According to HSE06 at r2SCAN's lattice, a beryllium-on-aluminum substitution neighboring a titanium-on-aluminum substitution in wurtzite AlN (P6₃mc) (charge +1, Cs symmetry, atom: the defect's Be, with 3 N as neighbours) has an Einstein frequency along the stiffest axis (all other atoms fixed) of 690 1/cm.
At the PBEsol at r2SCAN's lattice level, silicon on the carbon site neighboring a titanium-on-silicon substitution in 4H-SiC (4H polytype, charge +1, C3v symmetry, atom: the defect's Si, with 3 Si and 1 Ti as neighbours) shows an Einstein frequency along the stiffest axis (all other atoms fixed) of 436 1/cm.
According to r²SCAN, N on O's site next to Y on Hf's site in HfO2 (Pca21) (charge +2, at a 3-fold site of O, C1 symmetry, atom: the defect's N, with 2 O and 2 Hf as neighbours) has an Einstein frequency along the stiffest axis (all other atoms fixed) of 811 1/cm, a single-atom vibrational frequency along the axis of intermediate stiffness with all other atoms frozen of 581 1/cm and an Einstein wavenumber along the softest principal axis (all other atoms fixed) of 541 1/cm.
At the PBEsol at r2SCAN's lattice level, a substitutional boron dopant neighboring a substitutional boron dopant in cubic diamond (C) (charge 0, D3d symmetry, atom: one of the defect's two B, with 3 C and 1 B as neighbours) shows an Einstein frequency along the stiffest axis (all other atoms fixed) of 1024 1/cm.
At the GGA-PBEsol level, C on B's site next to O on N's site in h-BN (P63/mmc) (at the measured lattice, charge 0, Cs symmetry, atom: the defect's C, with 2 N as neighbours) shows an Einstein frequency along the stiffest axis (all other atoms fixed) of 907 1/cm.
At the r²SCAN level, an iron-on-gallium substitution neighboring a magnesium-on-gallium substitution in wurtzite GaN (charge 0, Cs symmetry, atom: the defect's Mg, with 4 N as neighbours) shows an Einstein frequency along the stiffest axis (all other atoms fixed) of 412 1/cm, a single-atom vibrational frequency along the axis of intermediate stiffness with all other atoms frozen of 385 1/cm and an Einstein wavenumber along the softest principal axis (all other atoms fixed) of 348 1/cm.
According to PBEsol at r2SCAN's lattice, Mg on Hf's site in HfZrO4 (Pc) (polar orthorhombic phase, Hf and Zr in alternate (001) planes, charge -2, C1 symmetry, atom: the defect's Mg, with 7 O as neighbours) has an Einstein frequency along the stiffest axis (all other atoms fixed) of 303 1/cm.
According to r²SCAN, a calcium-on-zirconium substitution neighboring a nitrogen-on-oxygen substitution in monoclinic ZrO₂ (P2₁/c) (charge +3, at a 3-fold site of O, C1 symmetry, atom: the defect's N, with 2 O and 2 Zr as neighbours) (remark: the structure may be metastable in r2SCAN) has an Einstein frequency along the stiffest axis (all other atoms fixed) of 1084 1/cm, a single-atom vibrational frequency along the axis of intermediate stiffness with all other atoms frozen of 964 1/cm and an Einstein wavenumber along the softest principal axis (all other atoms fixed) of 446 1/cm.